Simulation summary

amorphous SiO2, reaction Si-O + HCl → Si-Cl + H-O of one molecule with one Si-O bond, at one 1.63 Å bond picked for a low transition state, with the attacked Si bonded to 4 O, and the leaving O to 2 Si at an angle of 122° to the bond; transition-state theory on r2SCAN+rVV10 (remark: not checked against measurements; a learned potential made the glass; the highest of 2 saddles; rough, as the saddle's unstable mode wasn't resolved; no tunnelling or back reaction); decadic logarithm of the kinetic prefactor in s⁻¹ with the zero-point vibrational term at 25 °C: 10.9; log10 rate coefficient (s⁻¹, molecule already at the bond, 400 °C): 2.2; log10 per-bond rate (s⁻¹, equilibrated with 1 bar of gas, 400 °C): -0.8; decadic logarithm of the kinetic prefactor in s⁻¹ with the zero-point vibrational term at 400 °C: 11.1; log10 rate coefficient (s⁻¹, molecule already at the bond, 900 °C): 6.0; log10 per-bond rate (s⁻¹, equilibrated with 1 bar of gas, 900 °C): 1.9
Al2O3 in non-crystalline form, reaction Al-O + H2O → Al-OH + H-O of one molecule with one Al-O bond, one scissile bond of 1.72 Å selected for a low-lying transition state, with 4 O around the target Al and 3 Al around the leaving O, whose other bonds are at 127° and 148° to it; transition-state theory on r2SCAN+rVV10 (remark: not checked against measurements; a learned potential made the glass; other bonds change too; includes the molecule's move from another atom, where it may react more easily; the attacked bond doesn't fully break; a higher saddle may lie on the way; no tunnelling or back reaction); decadic logarithm of the kinetic prefactor in s⁻¹ with the zero-point vibrational term at 25 °C: 13.9; decadic logarithm of the kinetic prefactor in s⁻¹ with the zero-point vibrational term at 400 °C: 13.3; decadic logarithm of the kinetic prefactor in s⁻¹ with the zero-point vibrational term at 900 °C: 13.1